| formula | system | theory | mean Bader charge on La atoms [e] | mean Bader charge on Hf atoms [e] | mean Bader charge on O atoms [e] |
|---|---|---|---|---|---|
| oxygen-deficient monoclinic HfO<sub>2</sub> (P21/c) with La at a cation fraction of 6.25%, compensating vacancies at 1.56% of the oxygen positions and plane-by-plane dopant filling of contiguous cation planes normal to the polar cell's b axis | Hf<sub>30</sub>La<sub>2</sub>O<sub>63</sub> periodic cell, no epitaxial constraint, relaxed lattice | r²SCAN+rVV10 | 2.14 | 2.72 | -1.36 |